DFT results

At the DFT (LDA) level, wurtzite GaN with Gd on 8.33% of the cation sites ((0001) film at 0% biaxial strain, one quasi-random Ga44Gd4N48 cell) (remark: not checked against measurements) shows a lattice parameter a of 3.209 Å and a unit-cell dimension along the c axis of 5.181 Å.

According to DFT-r2SCAN, polar orthorhombic (Pca21) HfO2 with Ba on 3.12% of the cation sites and compensating vacancies on 1.56% of the O sites ((001) film at +1% biaxial strain, one quasi-random Hf31BaO63 cell) (remark: not checked against measurements) has a lattice parameter a of 5.322 Å, a b-axis lattice constant of 5.083 Å and a unit-cell dimension along the c axis of 5.059 Å.

At the DFT (LDA) level, polar orthorhombic Hf0.5Zr0.5O2 (space group 29) with cation-site Yb at 18.8% and compensating O vacancies on 4.69% of the O sublattice (unstressed, disorder represented by a single Hf13Zr13Yb6O61 quasirandom cell) (remark: not checked against measurements; the polar phase is strongly distorted) shows a lattice parameter a of 5.180 Å, a b-axis lattice constant of 5.040 Å and a unit-cell dimension along the c axis of 5.077 Å.

At the DFT-PBEsol level, Sc-doped zinc-blende GaN (66.7% of cations replaced) (unstressed, disorder represented by a single Sc32Ga16N48 quasirandom cell) shows a lattice parameter a of 4.730 Å.

According to DFT (LDA), wurtzite-type AlN with calcium substituted on 16.7% and tantalum on 8.33% of the cation sites (unstressed, disorder represented by a single Al36Ca8Ta4N48 quasirandom cell) (remark: not checked against measurements) has a lattice parameter a of 3.225 Å and a unit-cell dimension along the c axis of 5.063 Å.

At the DFT-PBEsol level, Nd-doped zinc-blende AlN (8.33% of cations replaced) (unstressed, disorder represented by a single Al44Nd4N48 quasirandom cell) (remark: not checked against measurements) shows a lattice parameter a of 4.462 Å.

According to r2SCAN+rVV10, perovskite SrTiO3:Hf (1 Hf_Ti per 4 f.u.) (P4 film in (001) orientation, strained -1% along both in-plane directions, a ≤ b in the pseudocubic basis) (remark: not checked against measurements; functionals give different space groups; for one orientation of the dopants) has a lattice parameter a of 3.906 Å, a b-axis length of 3.906 Å, a length of lattice vector c of 4.003 Å, a V/f.u. of 61.08 Å3 and a mean octahedron–anion–octahedron bond angle of 169.8 °.

According to DFT-r2SCAN, Zr2Be17 [R-3m, No. 166] has a unit-cell parameter a referred to hexagonal axes of 7.512 Å and a lattice parameter c (hexagonal setting) of 10.975 Å.